Formula, Symmetry, Case, Theory, Remark, Result
copper (Cu), Fm3̄m, "(100) cleavage through a layer of substitutional Sb on Cu sites, Sb coverage 3.92 atoms nm⁻² or 1 per 4 primitive 1×1 cells, no net cell charge, cleavage through a 1.79 Å interlayer gap", r²SCAN, -, "unrelaxed E_sep (opening δ = 2.2 Å) 2.357 J/m²; ideal work of separation (rigid, fully separated) 2.603 J/m²"
"Si–O hydrolysis (cluster: Si(OH)₃-OSi(OH)₃, model for: SiO₂, reagent and solvent: water)", -, associative reaction in pure water with 2 more waters included explicitly, LC-ωPBE-D3(BJ)/SMD//B3LYP-D4, this method missed its lab check, Gibbs free energy of activation ΔG‡ at 25 °C for the greatest climb from the reactants or any previously reached minimum 89.4 kJ/mol; decadic logarithm of the Eyring–Polanyi rate per bond in s⁻¹ at 25 °C in neat water -2.9
sinoite (disilicon dinitride oxide), -, H substituting for N, G0W0 from r2SCAN + r2SCAN relaxation energies, the host's gap may be too narrow; the carriers probably lie mostly on the host's atoms; not converged with the cell's size; not checked against measurements, (2+/0) level relative to the valence band maximum 2.36 eV; (0/2-) level relative to the valence band maximum 5.60 eV
"hydroxylated monoclinic ZrO2(-111), with 4.5 bridging OH per nm²", -, "O atom (in C4H10O3P; bonded to P; accepting an H bond from O) of reacted BuPO3H2 (split into C4H10O3P (on Zr) and H (on O)), coverage 0.75 per nm²", r2SCAN ΔSCF on r2SCAN+rVV10 geometries, not checked against measurements; other products may be lower, core-level O 1s binding-energy shift (relative to O bonded to P in gaseous BuPO3H2) -1.07 eV; initial-state part of the O 1s shift (relative to O bonded to P in gaseous BuPO3H2) 0.30 eV; final-state (screening) part of the O 1s shift (relative to O bonded to P in gaseous BuPO3H2) -1.37 eV
Σ21 [1̄11] symmetric tilt grain boundary with a (541) boundary plane in fcc gold, -, -, r²SCAN, not checked against measurements; may depend on the cell's size, work of separation from the relaxed surface energies of the pristine crystal 1.76 J/m²
clean monoclinic HfO₂(1̄11) surface, -, "surface O atom (bonded to 2 Hf, and to Hf of the adsorbate; 0.1 Å above the adsorbate-free surface's top heavy atom) beside intact adsorbed Hf(NEtMe)4, surface coverage 0.76 nm⁻²", PBEsol ΔSCF on r2SCAN+rVV10 geometries, "its lab check passed, but had no case like this", O 1s XPS peak position on a binding-energy scale zeroed at the adsorbate-free surface's vacuum level and calibrated with one measured line 535.00 eV; ΔE_B(O 1s) relative to the substrate line -0.65 eV
an adlayer of OH on Ru/Si-terminated CsCl-type RuSi(110), -, 0.97 nm² cell, RPBE//rev-vdW-DF2, not checked against measurements, "average formation energy per adsorbed species at 1.0 per square nanometre, relative to H₂O and H₂ in the gas phase -0.14 eV; average formation energy per adsorbed species at 4.1 per square nanometre, relative to H₂O and H₂ in the gas phase -0.14 eV; average formation energy per adsorbed species at 6.2 per square nanometre, relative to H₂O and H₂ in the gas phase -0.10 eV; average formation energy per adsorbed species at 8.2 per square nanometre, relative to H₂O and H₂ in the gas phase -0.11 eV; average formation energy per adsorbed species at 10.3 per square nanometre, relative to H₂O and H₂ in the gas phase 0.02 eV"
non-crystalline In–Ga–Zn oxide with [In]:[Ga]:[Zn] = 1:3:2, -, "O atom (bonded to 2 Ga and 1 Zn; 2.83 Å from the defect) at interstitial H (charge -1; as H on metal; nearest metals Ga at 1.6 Å, Zn at 1.8 Å, Ga at 3.0 Å, Ga at 3.3 Å and Zn at 3.4 Å)", HSE06 on r2SCAN geometries, such values missed their lab check; a learned potential made the glass; usually not the lowest form at this charge, nuclear quadrupole coupling constant C_Q of ¹⁷O 6.15 MHz